First-principles data

With the free ion's multiplets, we obtain for hexagonal CsTmS₂ (P6₃/mmc) a free f ion's effective moment at 300 K of 7.6 μB.

Calculations on PrScO3 (Pnma) with the free ion's multiplets yield a free f ion's effective moment at 300 K of 3.6 μB.

Calculations on Li2CeBr2Cl4 (C2/m) with the free ion's multiplets yield a free f ion's effective moment at 300 K of 2.6 μB.

With the free ion's multiplets, we obtain for cubic Yb₃AlC (Pm3̄m) a free f ion's effective moment at 300 K of 4.5 μB.

With the free ion's multiplets, we obtain for orthorhombic YbBr₂ (Pbcn) a free f ion's effective moment at 300 K of 0.00 μB.

With the free ion's multiplets, we obtain for tetragonal Ho₂MgSi₂ (P4/mbm) a free f ion's effective moment at 300 K of 10.5 μB.

With the free ion's multiplets, we obtain for Nd2Ti2O5S2 (I4/mmm) a free f ion's effective moment at 300 K of 3.7 μB.

Calculations on hexagonal PrRh₃B₂ (P6/mmm) with the free ion's multiplets yield a free f ion's effective moment at 300 K of 3.6 μB.

Calculations on CsCl-type YbAg with the free ion's multiplets yield a free f ion's effective moment at 300 K of 0.00 μB.